Relaxed structures from a DFT study of the ligand transfer F* + SiF3Cl → Cl* + SiF4, which hands Cl to a top Ga atom (originally bonded to 3 F and 2 O) on fluorinated β-Ga2O3(010), with 11.6 F per nm²

They can include metastable forms and reference structures, such as a clean host or a free molecule. Learned potentials proposed many of the starting structures, and made any amorphous part.

A slab (ClF35Ga48O56Si), relaxed in r2SCAN+rVV10 with the first 48 atoms held:
141
Lattice="11.595 0 0 -2.9132 11.8541 0 0 0 25" pbc="T T F"
F 0.421 1.846 6.002
F 6.207 1.847 6.006
F 2.45 10.017 6.001
F 8.243 10.016 6
F 1.438 5.93 6.186
F 7.235 5.929 6.186
F 4.337 5.929 6.371
F 10.134 5.93 6.371
Ga 0.072 5.023 7.224
Ga 5.868 5.022 7.224
Ga 2.802 6.839 7.224
Ga 8.6 6.838 7.224
F 1.545 0.019 7.572
F 7.342 0.02 7.572
Ga 1.18 1.976 7.566
Ga 6.975 1.976 7.567
O 1.456 3.825 7.609
F 4.438 3.794 7.647
O 7.253 3.825 7.608
F 10.237 3.793 7.646
O 1.418 8.035 7.608
O 7.216 8.034 7.609
F -1.565 8.067 7.646
F 4.232 8.066 7.645
Ga 1.692 9.885 7.566
Ga 7.489 9.884 7.566
F 1.327 11.842 7.574
F 7.126 11.844 7.573
O 0.003 5.939 8.832
O 2.871 5.923 8.832
O 5.801 5.938 8.832
O 8.669 5.922 8.832
O 2.711 2.022 8.922
O 8.508 2.022 8.923
Ga 2.882 4.02 8.894
Ga 8.68 4.019 8.893
Ga -0.009 7.841 8.893
Ga 5.79 7.84 8.894
O 0.161 9.838 8.921
O 5.959 9.839 8.92
Ga 4.268 1.071 9.055
Ga 10.066 1.071 9.054
O 0.104 1.823 9.086
O 5.9 1.823 9.087
O 2.77 10.037 9.085
O 8.567 10.038 9.085
Ga -1.396 10.79 9.053
Ga 4.402 10.79 9.053
Ga 5.763 4.846 10.317
Ga -0.032 4.852 10.323
Ga 2.912 7.012 10.322
Ga 8.703 7.013 10.32
O 4.156 3.97 10.373
O 9.957 3.972 10.374
O -1.283 7.888 10.375
O 4.513 7.899 10.373
O 1.537 3.847 10.469
O 7.338 3.849 10.468
O 1.335 8.008 10.469
O 7.135 8.019 10.47
O 4.266 0.058 10.588
O 10.064 0.07 10.602
Ga 1.336 1.853 10.564
Ga 7.143 1.856 10.559
Ga 1.532 10.001 10.561
Ga 7.331 10.013 10.566
O -1.389 11.796 10.588
O 4.408 11.798 10.585
O 5.859 5.883 11.847
Ga 2.977 4.075 11.887
Ga 8.788 4.078 11.886
O 0.062 5.86 11.873
O 2.807 5.989 11.862
O 8.603 5.994 11.864
Ga -0.105 7.776 11.889
Ga 5.687 7.795 11.891
O 2.792 2.082 11.98
O 8.592 2.085 11.985
O 0.088 9.77 11.984
O 5.884 9.781 11.991
Ga 4.365 1.08 12.129
O 0.17 1.961 12.084
O 5.97 1.958 12.074
O 2.707 9.89 12.077
O 8.496 9.912 12.088
Ga -1.484 10.773 12.129
Ga 4.308 10.775 12.125
Ga 10.162 1.074 12.168
O 4.218 4.113 13.357
O 9.987 4.138 13.397
Ga 0.045 4.841 13.407
Ga 5.836 4.88 13.378
Ga 2.817 6.99 13.402
Ga 8.62 7.014 13.39
O -1.34 7.749 13.364
O 4.455 7.73 13.374
Ga 7.252 1.904 13.549
O 1.616 3.909 13.531
O 7.387 3.923 13.494
O 1.266 7.948 13.533
O 7.062 7.952 13.535
O 1.485 0.002 13.618
O 7.261 0.008 13.614
Ga 1.459 1.903 13.558
Ga 1.431 9.944 13.559
Ga 7.232 9.969 13.583
O 1.424 11.845 13.619
O 10.134 0.018 13.687
F -0.06 2.128 14.794
O 2.889 2.107 14.841
F 5.704 2.14 14.797
O 8.688 2.135 14.823
F 2.99 9.714 14.808
O 5.798 9.745 14.847
F 8.796 9.697 14.794
Ga 3.153 3.952 14.881
Ga 8.811 3.993 14.864
F 0.113 5.945 14.874
F 2.796 5.909 14.887
F 5.924 5.935 14.873
F 8.645 5.937 14.9
Ga -0.263 7.899 14.882
Ga 5.539 7.901 14.885
O 0.013 9.743 14.857
Ga 4.272 0.909 15.228
Ga -1.369 10.943 15.23
Ga 4.413 10.946 15.222
Ga 10.081 0.955 15.323
F 5.789 0.004 16.077
F -2.849 11.816 16.09
F 2.924 0 16.265
F 8.639 0.003 16.256
F 10.162 4.054 16.268
F 3.956 4.087 16.427
F -1.034 7.726 16.44
F 4.82 7.733 16.464
Cl 7.65 4.025 17.034
F 10.185 1.917 17.165
Si 9.547 3.319 17.775
F 10.543 4.23 18.571
F 8.837 2.585 18.992

A slab (ClF35Ga48O56Si), relaxed in r2SCAN+rVV10 with the first 48 atoms held:
141
Lattice="11.595 0 0 -2.9132 11.8541 0 0 0 25" pbc="T T F"
F 0.421 1.846 6.002
F 6.207 1.847 6.006
F 2.45 10.017 6.001
F 8.243 10.016 6
F 1.438 5.93 6.186
F 7.235 5.929 6.186
F 4.337 5.929 6.371
F 10.134 5.93 6.371
Ga 0.072 5.023 7.224
Ga 5.868 5.022 7.224
Ga 2.802 6.839 7.224
Ga 8.6 6.838 7.224
F 1.545 0.019 7.572
F 7.342 0.02 7.572
Ga 1.18 1.976 7.566
Ga 6.975 1.976 7.567
O 1.456 3.825 7.609
F 4.438 3.794 7.647
O 7.253 3.825 7.608
F 10.237 3.793 7.646
O 1.418 8.035 7.608
O 7.216 8.034 7.609
F -1.565 8.067 7.646
F 4.232 8.066 7.645
Ga 1.692 9.885 7.566
Ga 7.489 9.884 7.566
F 1.327 11.842 7.574
F 7.126 11.844 7.573
O 0.003 5.939 8.832
O 2.871 5.923 8.832
O 5.801 5.938 8.832
O 8.669 5.922 8.832
O 2.711 2.022 8.922
O 8.508 2.022 8.923
Ga 2.882 4.02 8.894
Ga 8.68 4.019 8.893
Ga -0.009 7.841 8.893
Ga 5.79 7.84 8.894
O 0.161 9.838 8.921
O 5.959 9.839 8.92
Ga 4.268 1.071 9.055
Ga 10.066 1.071 9.054
O 0.104 1.823 9.086
O 5.9 1.823 9.087
O 2.77 10.037 9.085
O 8.567 10.038 9.085
Ga -1.396 10.79 9.053
Ga 4.402 10.79 9.053
Ga -0.035 4.848 10.319
Ga 5.767 4.848 10.319
Ga 2.906 7.015 10.32
Ga 8.71 7.011 10.322
O 4.161 3.969 10.368
O 9.956 3.969 10.373
O -1.283 7.897 10.374
O 4.514 7.89 10.374
O 1.54 3.848 10.468
O 7.335 3.844 10.47
O 1.338 8.022 10.472
O 7.134 8.009 10.467
O 4.265 0.075 10.609
O 10.065 0.058 10.587
Ga 1.343 1.855 10.562
Ga 7.133 1.852 10.565
Ga 1.531 10.016 10.568
Ga 7.33 10.002 10.56
O -1.39 11.8 10.585
O 4.409 11.796 10.587
Ga 2.99 4.076 11.874
Ga 8.779 4.071 11.888
O 0.063 5.882 11.851
O 5.862 5.862 11.864
O 2.806 5.991 11.863
O 8.606 5.985 11.859
Ga -0.107 7.798 11.892
Ga 5.693 7.776 11.887
O 2.793 2.085 11.998
O 8.59 2.081 11.98
O 0.086 9.786 11.992
O 5.883 9.769 11.982
Ga 10.162 1.079 12.13
O 0.172 1.96 12.077
O 5.969 1.954 12.088
O 2.692 9.924 12.093
O 8.504 9.891 12.075
Ga -1.491 10.778 12.125
Ga 4.313 10.774 12.128
Ga 4.364 1.071 12.183
O 4.207 4.127 13.37
O 10.018 4.112 13.362
Ga 5.856 4.845 13.395
Ga 0.038 4.883 13.386
Ga 2.816 7.017 13.387
Ga 8.614 6.99 13.396
O -1.346 7.732 13.367
O 4.455 7.74 13.361
O 1.591 3.924 13.501
O 7.417 3.906 13.529
O 7.059 7.944 13.523
O 1.26 7.951 13.53
O 1.461 0.009 13.615
Ga 1.448 1.905 13.56
Ga 7.255 1.897 13.562
Ga 7.226 9.942 13.555
Ga 1.432 9.98 13.592
O 7.221 11.842 13.617
O 4.372 11.85 13.619
O 4.33 0.033 13.719
F -0.098 2.138 14.802
F 5.735 2.132 14.803
O 8.686 2.102 14.838
Ga 3.042 3.997 14.825
O -0.003 9.74 14.843
F 2.999 9.684 14.783
F 8.781 9.704 14.801
O 2.872 2.153 14.863
Ga 8.945 3.949 14.883
F 0.117 5.941 14.88
F 2.821 5.922 14.893
F 5.915 5.941 14.867
F 8.591 5.913 14.879
Ga -0.268 7.899 14.883
Ga 5.533 7.892 14.878
O 5.815 9.733 14.858
Ga 10.067 0.904 15.229
Ga -1.396 10.934 15.216
Ga 4.435 10.931 15.229
Ga 4.273 0.977 15.364
F 2.978 11.786 16.096
F 8.662 11.846 16.072
F 4.331 4.145 16.253
F -0.105 11.84 16.255
F 5.816 11.847 16.265
F 9.703 4.091 16.447
F 4.743 7.713 16.426
F -1.02 7.751 16.45
F 2.133 4.058 16.73
Cl 4.481 1.897 17.676
Si 3.411 3.752 17.75
F 4.126 4.948 18.464
F 2.471 3.249 18.923

A slab (ClF35Ga48O56Si), relaxed in r2SCAN+rVV10 with the first 48 atoms held:
141
Lattice="11.595 0 0 -2.9132 11.8541 0 0 0 25" pbc="T T F"
F 0.421 1.846 6.002
F 6.207 1.847 6.006
F 2.45 10.017 6.001
F 8.243 10.016 6
F 1.438 5.93 6.186
F 7.235 5.929 6.186
F 4.337 5.929 6.371
F 10.134 5.93 6.371
Ga 0.072 5.023 7.224
Ga 5.868 5.022 7.224
Ga 2.802 6.839 7.224
Ga 8.6 6.838 7.224
F 1.545 0.019 7.572
F 7.342 0.02 7.572
Ga 1.18 1.976 7.566
Ga 6.975 1.976 7.567
O 1.456 3.825 7.609
F 4.438 3.794 7.647
O 7.253 3.825 7.608
F 10.237 3.793 7.646
O 1.418 8.035 7.608
O 7.216 8.034 7.609
F -1.565 8.067 7.646
F 4.232 8.066 7.645
Ga 1.692 9.885 7.566
Ga 7.489 9.884 7.566
F 1.327 11.842 7.574
F 7.126 11.844 7.573
O 0.003 5.939 8.832
O 2.871 5.923 8.832
O 5.801 5.938 8.832
O 8.669 5.922 8.832
O 2.711 2.022 8.922
O 8.508 2.022 8.923
Ga 2.882 4.02 8.894
Ga 8.68 4.019 8.893
Ga -0.009 7.841 8.893
Ga 5.79 7.84 8.894
O 0.161 9.838 8.921
O 5.959 9.839 8.92
Ga 4.268 1.071 9.055
Ga 10.066 1.071 9.054
O 0.104 1.823 9.086
O 5.9 1.823 9.087
O 2.77 10.037 9.085
O 8.567 10.038 9.085
Ga -1.396 10.79 9.053
Ga 4.402 10.79 9.053
Ga -0.033 4.849 10.32
Ga 5.764 4.85 10.323
Ga 2.91 7.011 10.323
Ga 8.703 7.013 10.319
O 4.159 3.97 10.373
O 9.957 3.969 10.373
O -1.285 7.891 10.373
O 4.513 7.893 10.374
O 1.538 3.846 10.471
O 7.337 3.848 10.471
O 1.335 8.009 10.469
O 7.133 8.018 10.47
O 4.266 0.059 10.588
O 10.063 0.069 10.599
Ga 1.338 1.855 10.563
Ga 7.14 1.857 10.563
Ga 1.532 10.001 10.56
Ga 7.328 10.011 10.564
O -1.389 11.798 10.587
O 4.405 11.8 10.586
Ga 2.987 4.073 11.889
Ga 8.786 4.077 11.888
O 0.064 5.867 11.864
O 5.861 5.877 11.86
O 2.806 5.985 11.863
O 8.607 5.99 11.86
Ga -0.112 7.78 11.889
Ga 5.685 7.792 11.893
O 2.793 2.083 11.982
O 8.59 2.085 11.991
O 0.084 9.771 11.981
O 5.88 9.784 11.986
Ga 4.365 1.081 12.13
O 0.171 1.957 12.084
O 5.97 1.962 12.081
O 2.703 9.893 12.076
O 8.494 9.912 12.085
Ga -1.487 10.775 12.127
Ga 4.305 10.779 12.127
Ga 10.16 1.076 12.16
O 4.223 4.114 13.365
O 10.017 4.115 13.375
Ga 0.06 4.852 13.395
Ga 5.85 4.873 13.396
Ga 2.812 6.989 13.4
Ga 8.607 7.015 13.385
O -1.348 7.745 13.365
O 4.442 7.742 13.366
O 1.617 3.904 13.531
O 7.404 3.919 13.525
O 1.257 7.944 13.531
O 7.047 7.955 13.521
O 1.477 0.003 13.617
O 7.257 0.011 13.619
Ga 1.452 1.903 13.559
Ga 7.247 1.912 13.563
Ga 1.427 9.943 13.556
Ga 7.225 9.963 13.575
O 1.42 11.844 13.619
O 10.126 0.014 13.676
F -0.096 2.133 14.803
O 2.878 2.102 14.845
F 5.688 2.14 14.808
O 0.007 9.743 14.846
F 2.981 9.713 14.805
O 5.794 9.746 14.844
F 8.788 9.692 14.788
O 8.658 2.128 14.858
Ga 3.145 3.948 14.881
Ga 8.906 3.975 14.868
F 0.085 5.935 14.875
F 2.774 5.908 14.883
F 5.884 5.947 14.882
F 8.565 5.934 14.864
Ga -0.269 7.896 14.881
Ga 5.519 7.903 14.882
Ga 4.265 0.905 15.228
Ga -1.371 10.937 15.225
Ga 4.407 10.942 15.222
Ga 10.052 0.943 15.303
F -2.84 11.811 16.08
F 2.879 11.853 16.08
F 0.012 11.849 16.268
F 5.739 11.841 16.267
F 3.918 4.099 16.44
F 4.755 7.766 16.446
F 9.601 4.207 16.468
F -0.984 7.747 16.465
F 10.288 1.829 17.211
Cl 0.873 3.925 17.424
Si -0.541 2.791 18.25
F 9.989 3.574 19.063
F 0.146 1.766 19.21

A slab (ClF31Ga48O56), relaxed in r2SCAN+rVV10 with the first 48 atoms held:
136
Lattice="11.595 0 0 -2.9132 11.8541 0 0 0 25" pbc="T T F"
F 0.421 1.846 6.002
F 6.207 1.847 6.006
F 2.45 10.017 6.001
F 8.243 10.016 6
F 1.438 5.93 6.186
F 7.235 5.929 6.186
F 4.337 5.929 6.371
F 10.134 5.93 6.371
Ga 0.072 5.023 7.224
Ga 5.868 5.022 7.224
Ga 2.802 6.839 7.224
Ga 8.6 6.838 7.224
F 1.545 0.019 7.572
F 7.342 0.02 7.572
Ga 1.18 1.976 7.566
Ga 6.975 1.976 7.567
O 1.456 3.825 7.609
F 4.438 3.794 7.647
O 7.253 3.825 7.608
F 10.237 3.793 7.646
O 1.418 8.035 7.608
O 7.216 8.034 7.609
F -1.565 8.067 7.646
F 4.232 8.066 7.645
Ga 1.692 9.885 7.566
Ga 7.489 9.884 7.566
F 1.327 11.842 7.574
F 7.126 11.844 7.573
O 0.003 5.939 8.832
O 2.871 5.923 8.832
O 5.801 5.938 8.832
O 8.669 5.922 8.832
O 2.711 2.022 8.922
O 8.508 2.022 8.923
Ga 2.882 4.02 8.894
Ga 8.68 4.019 8.893
Ga -0.009 7.841 8.893
Ga 5.79 7.84 8.894
O 0.161 9.838 8.921
O 5.959 9.839 8.92
Ga 4.268 1.071 9.055
Ga 10.066 1.071 9.054
O 0.104 1.823 9.086
O 5.9 1.823 9.087
O 2.77 10.037 9.085
O 8.567 10.038 9.085
Ga -1.396 10.79 9.053
Ga 4.402 10.79 9.053
Ga -0.032 4.852 10.324
Ga 5.764 4.85 10.324
Ga 2.907 7.01 10.322
Ga 8.705 7.009 10.323
O 4.157 3.973 10.379
O 9.957 3.972 10.374
O -1.285 7.889 10.373
O 4.513 7.89 10.373
O 7.337 3.849 10.471
O 1.539 3.85 10.472
O 1.335 8.012 10.47
O 7.132 8.011 10.47
O 4.266 0.061 10.59
O 10.062 0.061 10.588
Ga 1.344 1.859 10.559
Ga 7.139 1.858 10.561
Ga 1.532 10.003 10.561
Ga 7.329 10.003 10.561
O -1.391 11.8 10.587
O 4.406 11.799 10.588
Ga 2.989 4.077 11.902
Ga 8.787 4.077 11.891
O 0.066 5.872 11.867
O 5.86 5.869 11.868
O 2.809 5.99 11.865
O 8.604 5.989 11.866
Ga -0.114 7.785 11.892
Ga 5.684 7.783 11.891
O 2.793 2.087 11.978
O 8.59 2.085 11.983
O 0.083 9.776 11.982
O 5.881 9.775 11.983
Ga 4.363 1.082 12.133
Ga 10.161 1.082 12.13
O 0.171 1.963 12.077
O 5.968 1.965 12.08
O 2.704 9.895 12.079
O 8.5 9.897 12.078
Ga -1.49 10.776 12.128
Ga 4.308 10.776 12.129
O 4.217 4.122 13.393
O 10.025 4.114 13.368
Ga 0.063 4.864 13.404
Ga 5.856 4.86 13.403
Ga 2.813 7.005 13.395
Ga 8.611 6.998 13.401
O -1.353 7.751 13.367
O 4.447 7.75 13.367
O 1.617 3.911 13.542
O 7.414 3.91 13.534
O 1.255 7.954 13.531
O 7.056 7.952 13.533
O 1.459 0.009 13.618
O 7.261 0.01 13.62
Ga 1.447 1.912 13.553
Ga 7.249 1.912 13.557
Ga 1.426 9.947 13.56
Ga 7.225 9.947 13.56
O 1.419 11.846 13.623
O 7.213 11.849 13.622
F -0.108 2.138 14.808
O 2.883 2.098 14.813
F 5.697 2.132 14.803
O 8.675 2.107 14.842
F 2.985 9.72 14.808
F 8.781 9.722 14.806
O 0 9.755 14.847
O 5.798 9.753 14.847
Ga 3.141 3.951 14.917
Ga 8.946 3.956 14.884
F 0.085 5.95 14.882
F 2.775 5.929 14.873
F 8.585 5.915 14.881
F 5.899 5.95 14.878
Ga -0.277 7.907 14.885
Ga 5.525 7.906 14.884
Ga 4.263 0.91 15.232
Ga 10.059 0.911 15.229
Ga -1.384 10.952 15.228
Ga 4.414 10.951 15.229
F -0.001 0.003 16.082
F 5.798 0.001 16.085
F 2.896 0.008 16.268
F 8.695 0.004 16.267
F -1.039 7.775 16.448
F 9.696 4.087 16.454
F 4.772 7.759 16.451
Cl 3.933 4.073 16.896

A slab (ClF35Ga48O56Si), relaxed in r2SCAN+rVV10 with the first 48 atoms held:
141
Lattice="11.595 0 0 -2.9132 11.8541 0 0 0 25" pbc="T T F"
F 0.421 1.846 6.002
F 6.207 1.847 6.006
F 2.45 10.017 6.001
F 8.243 10.016 6
F 1.438 5.93 6.186
F 7.235 5.929 6.186
F 4.337 5.929 6.371
F 10.134 5.93 6.371
Ga 0.072 5.023 7.224
Ga 5.868 5.022 7.224
Ga 2.802 6.839 7.224
Ga 8.6 6.838 7.224
F 1.545 0.019 7.572
F 7.342 0.02 7.572
Ga 1.18 1.976 7.566
Ga 6.975 1.976 7.567
O 1.456 3.825 7.609
F 4.438 3.794 7.647
O 7.253 3.825 7.608
F 10.237 3.793 7.646
O 1.418 8.035 7.608
O 7.216 8.034 7.609
F -1.565 8.067 7.646
F 4.232 8.066 7.645
Ga 1.692 9.885 7.566
Ga 7.489 9.884 7.566
F 1.327 11.842 7.574
F 7.126 11.844 7.573
O 0.003 5.939 8.832
O 2.871 5.923 8.832
O 5.801 5.938 8.832
O 8.669 5.922 8.832
O 2.711 2.022 8.922
O 8.508 2.022 8.923
Ga 2.882 4.02 8.894
Ga 8.68 4.019 8.893
Ga -0.009 7.841 8.893
Ga 5.79 7.84 8.894
O 0.161 9.838 8.921
O 5.959 9.839 8.92
Ga 4.268 1.071 9.055
Ga 10.066 1.071 9.054
O 0.104 1.823 9.086
O 5.9 1.823 9.087
O 2.77 10.037 9.085
O 8.567 10.038 9.085
Ga -1.396 10.79 9.053
Ga 4.402 10.79 9.053
Ga -0.032 4.85 10.32
Ga 5.762 4.846 10.319
Ga 2.911 7.014 10.32
Ga 8.706 7.013 10.322
O 4.156 3.969 10.375
O 9.959 3.967 10.366
O -1.285 7.893 10.374
O 4.515 7.896 10.374
O 1.539 3.848 10.467
O 7.336 3.844 10.468
O 1.338 8.016 10.469
O 7.134 8.017 10.47
O 4.264 0.064 10.595
O 10.063 0.066 10.598
Ga 7.141 1.849 10.563
Ga 1.339 1.855 10.559
Ga 1.534 10.008 10.563
Ga 7.328 10.011 10.564
O -1.389 11.799 10.584
O 4.41 11.792 10.593
Ga 2.978 4.079 11.889
Ga 8.786 4.068 11.872
O 0.065 5.874 11.858
O 5.861 5.873 11.855
O 2.81 5.994 11.861
O 8.605 5.985 11.861
Ga -0.107 7.786 11.888
Ga 5.693 7.788 11.891
O 2.792 2.083 11.984
O 8.59 2.08 11.99
O 0.085 9.776 11.987
O 5.885 9.779 11.996
Ga 4.363 1.078 12.146
O 5.976 1.942 12.081
O 0.167 1.963 12.072
O 2.7 9.913 12.083
O 8.499 9.906 12.082
Ga -1.485 10.777 12.124
Ga 4.311 10.779 12.143
Ga 10.162 1.07 12.162
O 4.215 4.114 13.366
O 10.007 4.133 13.359
Ga 0.055 4.863 13.392
Ga 5.84 4.866 13.386
Ga 2.816 7.006 13.394
Ga 8.621 6.99 13.397
O -1.343 7.736 13.367
O 4.459 7.734 13.369
Ga 1.446 1.908 13.546
O 1.615 3.922 13.512
O 7.395 3.915 13.507
O 7.068 7.932 13.526
O 1.264 7.959 13.529
O 1.471 0.004 13.612
Ga 7.246 1.895 13.567
Ga 1.432 9.959 13.571
Ga 7.241 9.962 13.571
O 4.324 0.008 13.658
O 10.135 0.015 13.676
O 4.357 11.849 13.653
F -0.065 2.143 14.782
O 2.847 2.134 14.846
F 5.685 2.126 14.771
O 8.686 2.132 14.842
Ga 8.865 3.979 14.829
F 3.004 9.733 14.779
F 8.791 9.685 14.794
Ga 3.131 3.977 14.88
F 2.79 5.929 14.88
F 5.913 5.925 14.883
F 8.613 5.898 14.91
F 0.12 5.953 14.866
Ga -0.263 7.907 14.881
Ga 5.544 7.875 14.882
O 5.837 9.714 14.852
O 0.01 9.75 14.861
Ga -1.4 10.935 15.222
Ga 4.188 0.939 15.263
Ga 10.105 0.957 15.318
Ga 4.492 10.913 15.252
F -2.882 11.821 16.082
F 10.18 4.096 16.218
F 2.774 0.027 16.277
F 5.859 11.816 16.264
F 3.881 4.097 16.45
F -1.062 7.722 16.424
F 4.775 7.754 16.443
Cl 5.784 0.011 16.69
F 8.02 3.887 16.802
F 10.142 1.991 17.17
Si 9.338 3.349 17.655
F 10.137 4.33 18.574
F 8.457 2.59 18.729

A slab (ClF31Ga48O56), relaxed in r2SCAN+rVV10 with the first 48 atoms held:
136
Lattice="11.595 0 0 -2.9132 11.8541 0 0 0 25" pbc="T T F"
F 0.421 1.846 6.002
F 6.207 1.847 6.006
F 2.45 10.017 6.001
F 8.243 10.016 6
F 1.438 5.93 6.186
F 7.235 5.929 6.186
F 4.337 5.929 6.371
F 10.134 5.93 6.371
Ga 0.072 5.023 7.224
Ga 5.868 5.022 7.224
Ga 2.802 6.839 7.224
Ga 8.6 6.838 7.224
F 1.545 0.019 7.572
F 7.342 0.02 7.572
Ga 1.18 1.976 7.566
Ga 6.975 1.976 7.567
O 1.456 3.825 7.609
F 4.438 3.794 7.647
O 7.253 3.825 7.608
F 10.237 3.793 7.646
O 1.418 8.035 7.608
O 7.216 8.034 7.609
F -1.565 8.067 7.646
F 4.232 8.066 7.645
Ga 1.692 9.885 7.566
Ga 7.489 9.884 7.566
F 1.327 11.842 7.574
F 7.126 11.844 7.573
O 0.003 5.939 8.832
O 2.871 5.923 8.832
O 5.801 5.938 8.832
O 8.669 5.922 8.832
O 2.711 2.022 8.922
O 8.508 2.022 8.923
Ga 2.882 4.02 8.894
Ga 8.68 4.019 8.893
Ga -0.009 7.841 8.893
Ga 5.79 7.84 8.894
O 0.161 9.838 8.921
O 5.959 9.839 8.92
Ga 4.268 1.071 9.055
Ga 10.066 1.071 9.054
O 0.104 1.823 9.086
O 5.9 1.823 9.087
O 2.77 10.037 9.085
O 8.567 10.038 9.085
Ga -1.396 10.79 9.053
Ga 4.402 10.79 9.053
Ga 5.764 4.848 10.322
Ga -0.035 4.851 10.323
Ga 2.907 7.013 10.322
Ga 8.707 7.009 10.323
O 4.157 3.971 10.375
O 9.956 3.968 10.373
O -1.285 7.893 10.373
O 4.514 7.891 10.374
O 7.334 3.844 10.472
O 1.539 3.851 10.469
O 1.337 8.017 10.471
O 7.133 8.011 10.469
O 4.262 0.066 10.595
O 10.063 0.058 10.585
Ga 1.343 1.859 10.558
Ga 7.139 1.852 10.563
Ga 1.533 10.009 10.563
Ga 7.329 10.001 10.559
O -1.392 11.802 10.585
O 4.409 11.793 10.594
Ga 2.983 4.081 11.891
Ga 8.784 4.069 11.891
O 0.064 5.878 11.861
O 5.863 5.866 11.865
O 2.809 5.995 11.866
O 8.608 5.983 11.861
Ga -0.112 7.791 11.891
Ga 5.688 7.78 11.89
O 2.79 2.086 11.989
O 8.588 2.08 11.985
O 0.084 9.781 11.985
O 5.882 9.774 11.988
Ga 4.362 1.08 12.147
Ga 10.16 1.079 12.125
O 5.975 1.943 12.084
O 0.166 1.968 12.072
O 2.698 9.917 12.084
O 8.506 9.892 12.072
Ga -1.488 10.781 12.125
Ga 4.311 10.78 12.146
O 4.222 4.113 13.367
O 10.022 4.113 13.367
Ga 0.054 4.873 13.397
Ga 5.858 4.852 13.397
Ga 2.814 7.008 13.399
Ga 8.618 6.987 13.398
O -1.349 7.747 13.367
O 4.451 7.747 13.367
Ga 1.436 1.921 13.549
O 1.613 3.925 13.519
O 7.414 3.902 13.534
O 7.06 7.936 13.521
O 1.259 7.958 13.535
Ga 7.237 9.94 13.55
O 1.454 0.015 13.613
Ga 7.243 1.901 13.571
Ga 1.43 9.959 13.571
O 7.218 11.846 13.613
O 4.315 0.011 13.658
O 4.357 11.85 13.657
F 5.671 2.121 14.778
O 8.672 2.1 14.849
F -0.107 2.157 14.8
F 3.002 9.74 14.779
F 8.779 9.703 14.802
O 0 9.761 14.849
O 2.831 2.136 14.856
Ga 8.945 3.948 14.885
Ga 3.137 3.979 14.88
F 2.783 5.925 14.883
F 5.889 5.934 14.882
F 8.581 5.908 14.881
F 0.092 5.952 14.88
Ga -0.272 7.912 14.885
Ga 5.538 7.882 14.88
O 5.842 9.725 14.856
Ga 10.081 0.92 15.22
Ga -1.409 10.942 15.22
Ga 4.178 0.942 15.261
Ga 4.495 10.92 15.26
F 11.589 0.004 16.068
F 2.761 0.03 16.281
F 5.907 11.832 16.281
F 3.926 4.084 16.434
F 9.712 4.085 16.445
F -1.039 7.773 16.445
F 4.753 7.776 16.435
Cl 5.791 0.004 16.692
